Simulation summary

Compound, System, Method, Remark, Result
gaseous VO(OiPr), name: isopropoxooxovanadium, binary-encounter-Bethe (BEB) theory on Hartree-Fock orbitals with an ωB97M-V threshold, not checked against measurements; its ionization threshold is unsure; Hartree-Fock's electronic state may differ from DFT's, total electron-impact ionization cross section at 70 eV 14.3 Å²; total electron-impact ionization cross section at 100 eV 14.3 Å²; total electron-impact ionization cross section at 200 eV 11.9 Å²; total electron-impact ionization cross section at 500 eV 7.26 Å²; total electron-impact ionization cross section at 1000 eV 4.48 Å²
gaseous Bi(OH)2, name: dihydroxobismuth, ωB97M-V without VV10//ωB97X-D3(BJ), not checked against measurements, "α_iso (static, electronic) 8.04 Å^3"
Ni(Me-amd)2 adsorbed on Al/Ni-terminated NiAl(110), "Me-amd: N,N'-dimethylacetamidinate", detailed balance with unit sticking on r²SCAN+rVV10//rev-vdW-DF2, the same calculation in rev-vdW-DF2 missed its lab check on binding energies, log₁₀ of the desorption rate coefficient in s⁻¹ at 200 °C -14.4; log₁₀ of the desorption rate coefficient in s⁻¹ at 300 °C -8.2; log₁₀ of the desorption rate coefficient in s⁻¹ at 400 °C -3.8
the gas-phase dissociative ionization e⁻ + Ni(OH) → Ni + OH⁺ + 2 e⁻, -, CCSD(T)//ωB97X-D3(BJ), not checked against measurements; spin-contaminated, 0 K thermochemical threshold energy 16.37 eV